[r2SCAN+rVV10] bare Mo(110), band of the bend of CH bonded to two C and O (the higher in wavenumber of 2 such; one mode per cell) at the reacting site after the step AlMe2(OiPr) → AlMe(OiPr)* + Me*, 1.1 nm² cell (remark: not checked against measurements; the product may have lower forms): infrared intensity (per cell, field normal to the surface) = 5.0 km/mol